First-principles data

r2SCAN predicts that Lu$_{5}$Re$_{2}$O$_{12}$ (C2/m, monoclinic) has a rigidity modulus of 85 GPa and a Young's modulus E of 222 GPa.

r2SCAN+rVV10 gives Lu$_{3}$InN$_{2}$ (P6$_{3}$/mmc, hexagonal) a rigidity modulus of 88 GPa and a Young's modulus E of 214 GPa.

When MgTe (phase not stated) is measured, the cohesive energy is 2.86 eV per atom (heats of formation). When MgTe (wurtzite, P63mc) is measured, the density is 3.85 g/cm³. r2SCAN predicts that MgTe (F$\bar{4}$3m, cubic) has a mass density of 3.73 g/cm^3, an energy relative to competing phases of -524 meV per atom and a cohesive energy of 3.05 eV/atom.

Boltzmann equation in the hybrid HSE06 predicts that CaZr(AsO$_{4}$)$_{2}$ (I$\bar{4}$m2, tetragonal) has a coherence (tunnelling) conductivity normalised to total κ$_{L}$ at 300 K (HSE06 + BTE) of 4.38 %, a max-to-min anisotropy ratio of the phonon thermal conductivity at 300 K from HSE06 BTE calculations of 1.49, a lowest directional lattice thermal conductivity at 300 K from the Boltzmann transport equation with HSE06 of 7.24 W/m-K, a mean ratio of phonon linewidth to phonon frequency at 300 K from the Boltzmann equation with HSE06 force constants of 1.57 % and an average lattice thermal conductivity at 300 K (HSE06) of 8.4 W/m-K.

r2SCAN+rVV10 predicts that NaY(SeO$_{3}$)$_{2}$ (R3, rhombohedral) has a rigidity modulus of 25 GPa and a Young's modulus E of 61 GPa.

Measurements on CdSiP2 (I-42d) find a density of 4 g/cm³ (chalcopyrite). r2SCAN+rVV10 gives CdSiP$_{2}$ (I$\bar{4}$2d, tetragonal) a mass density of 3.99 g/cm^3, an energy relative to competing phases of -121 meV per atom and a cohesive energy of 3.59 eV/atom.

r2SCAN gives H-phase Ti$_{2}$AlC a r2SCAN resistivity of a square wire of width 8 nm at 300 K, including any spin-orbit correction of 16.8 μΩ·cm, a Drude relaxation time at 300 K of 28.1 fs, a phonon contribution to the resistivity at 77 K from Ziman's formula with the r2SCAN functional and any spin-orbit coupling (SOC) correction of 0.66 μΩ·cm, a plasma energy ħω_p (r2SCAN) of 3.95 eV, a d ln ρ$_{e}$-ph/dT at T = 300 K (r2SCAN, SOC-corrected where applicable) of 0.449 % per K and a resistivity along the most resistive direction divided by that along the least resistive (r²SCAN, any spin-orbit correction included) of 3.95.

r2SCAN predicts that LiPt3Be2 (P4/mmm) has an E$_{f}$ of -0.75 eV/atom.

r2SCAN predicts that YHf$_{5}$N$_{6}$ (C2/m, monoclinic) has a rigidity modulus of 166 GPa and a Young's modulus E of 410 GPa.

TASK gives Sc$_{2}$TeO$_{6}$ (P4$_{2}$/mnm, tetragonal) a calculated difference between the minimum direct gap and the fundamental gap with the TASK functional of 0.00 eV.

r2SCAN gives YZn$_{12}$ (I4/mmm, tetragonal) a mass density of 7.39 g/cm^3, a cohesive energy of 1.89 eV/atom and a density of states at the Fermi level of 0.178 per eV per atom.

r2SCAN predicts that YHf$_{2}$Ru$_{3}$ (P4/mmm, tetragonal) has an E$_{f}$ of -0.70 eV/atom.